{"compound": "amorphous HfO2 between W(110) electrodes with 6.2 more O per nm²", "system": "W atom (bonded to 3 O at 2.06 to 2.26 Å and 5 W at 2.69 to 3.20 Å; bonded to the added O; in the electrode's outer plane) at interstitial O (1.4 Å outside the electrode's outer plane) in a stack", "method": "PBEsol ΔSCF on r²SCAN geometries", "remark": "atoms' shifts narrowly missed their lab check; one small model of the interface; the stack has a lower, rebuilt form", "W 4f CLS vs. the same atom with the defect absent [eV]": 0.35, "initial-state W 4f binding energy shift relative to the same atom in the defect-free structure [eV]": 0.38, "screening part of the defect-induced W 4f core-level shift (same atom, with vs. without the defect) [eV]": -0.03}